First-principles data

Formula & Symmetry & Case & Method & Remark & Result \\
\hline
MnFeZn2 & I4/mmm, #139 & under 3 GPa pressure & SevenNet-l3i5 (machine-learned potential) & - & polycrystalline shear modulus in the Voigt-Reuss-Hill approximation 51.61 GPa; aggregate Young's modulus Y (VRH) 140.1 GPa; second-order elastic constant C11 193.5 GPa; second-order elastic constant C12 138.0 GPa; second-order elastic constant C13 148.7 GPa; second-order elastic constant C33 219.3 GPa \\
Co3Pd2Ni & Imma, #74 & - & PET-OMat-S (machine-learned potential) & doubtful: it relaxed to a cell whose proportions differ from the given one's by over 8% & polycrystalline shear modulus in the Voigt-Reuss-Hill approximation 78.41 GPa; aggregate Young's modulus Y (VRH) 204.6 GPa; polycrystalline Poisson's ratio ν (Hill average) 0.304; longitudinal acoustic velocity (polycrystalline average) 5.301 km s⁻¹; transverse elastic wave velocity in the polycrystal 2.812 km s⁻¹; elastic Debye temperature θ_D 403.0 K \\
ScCd2Zn & Fm-3m, #225 & - & PET-MAD-S 1.6 (machine-learned potential) & - & polycrystalline shear modulus in the Voigt-Reuss-Hill approximation 21.01 GPa; aggregate Young's modulus Y (VRH) 57.68 GPa; second-order elastic constant C11 89.36 GPa; second-order elastic constant C12 68.74 GPa; second-order elastic constant C44 33.69 GPa; polycrystalline Poisson's ratio ν (Hill average) 0.373 \\
Ta4Zr & I4/m & - & EAM (force field) & - & polycrystalline shear modulus in the Voigt-Reuss-Hill approximation 63.75 GPa; aggregate Young's modulus Y (VRH) 171.1 GPa; second-order elastic constant C11 261.6 GPa; second-order elastic constant C12 128.6 GPa; second-order elastic constant C13 148.7 GPa; second-order elastic constant C33 245.3 GPa \\
Ca2RuSbO6 & C2/m & - & MACE-MPA-0 (machine-learned potential) & - & polycrystalline shear modulus in the Voigt-Reuss-Hill approximation 42.41 GPa; aggregate Young's modulus Y (VRH) 115.9 GPa; polycrystalline Poisson's ratio ν (Hill average) 0.366; longitudinal acoustic velocity (polycrystalline average) 6.158 km s⁻¹; transverse elastic wave velocity in the polycrystal 2.827 km s⁻¹; elastic Debye temperature θ_D 408.8 K \\
W2CrMn & Fm-3m, #225 & same cell size and shape as V2CrMn & MACE-MPA-0 (machine-learned potential) & - & polycrystalline shear modulus in the Voigt-Reuss-Hill approximation 136.6 GPa; aggregate Young's modulus Y (VRH) 375.8 GPa; second-order elastic constant C11 671.9 GPa; second-order elastic constant C12 417.5 GPa; second-order elastic constant C44 143.3 GPa; polycrystalline Poisson's ratio ν (Hill average) 0.375 \\
Ga2Al2B3N7 & R3m, #160 & - & MACE-MPA-0 (machine-learned potential) & - & polycrystalline shear modulus in the Voigt-Reuss-Hill approximation 103.7 GPa; aggregate Young's modulus Y (VRH) 271.4 GPa; second-order elastic constant C11 370.7 GPa; second-order elastic constant C12 198.4 GPa; second-order elastic constant C13 105.8 GPa; second-order elastic constant C33 580.1 GPa \\
ScAl2Ga6 & P6/mmm, #191 & - & MACE-MPA-0 (machine-learned potential) & doubtful: it relaxed to a cell whose proportions differ from the given one's by over 8% & polycrystalline shear modulus in the Voigt-Reuss-Hill approximation 8.61 GPa; aggregate Young's modulus Y (VRH) 24.72 GPa; second-order elastic constant C11 80.05 GPa; second-order elastic constant C12 76.60 GPa; second-order elastic constant C13 44.97 GPa; second-order elastic constant C33 88.49 GPa \\
BeZn3TeS3 & Imm2, #44 & Cm chemical order, 42% hetero-pairs & PET-MAD-S 1.6 (machine-learned potential) & - & polycrystalline shear modulus in the Voigt-Reuss-Hill approximation 35.78 GPa; aggregate Young's modulus Y (VRH) 91.54 GPa; highest Γ-point phonon frequency of the simulation cell 540.5 cm-1; ΔE relative to the R3m configuration 12.06 meV/atom; polycrystalline Poisson's ratio ν (Hill average) 0.279; longitudinal acoustic velocity (polycrystalline average) 5.161 km s⁻¹ \\
Na2ScRuO6 & Fm-3m, #225 & - & MACE-MPA-0 (machine-learned potential) & - & polycrystalline shear modulus in the Voigt-Reuss-Hill approximation 50.20 GPa; aggregate Young's modulus Y (VRH) 132.7 GPa; second-order elastic constant C11 256.2 GPa; second-order elastic constant C12 58.16 GPa; second-order elastic constant C44 30.68 GPa; polycrystalline Poisson's ratio ν (Hill average) 0.322 \\
CsSbTe2 & R3m, #160 & - & DFT-PBEsol & - & polycrystalline shear modulus in the Voigt-Reuss-Hill approximation 14.41 GPa; aggregate Young's modulus Y (VRH) 36.87 GPa; second-order elastic constant C11 42.77 GPa; second-order elastic constant C12 17.39 GPa; second-order elastic constant C13 20.01 GPa \\
Ir2Ni & Cmcm, #63 & - & MACE-MPA-0 (machine-learned potential) & - & polycrystalline shear modulus in the Voigt-Reuss-Hill approximation 141.9 GPa; aggregate Young's modulus Y (VRH) 371.8 GPa; polycrystalline Poisson's ratio ν (Hill average) 0.310; longitudinal acoustic velocity (polycrystalline average) 5.316 km s⁻¹; transverse elastic wave velocity in the polycrystal 2.790 km s⁻¹; elastic Debye temperature θ_D 390.6 K \\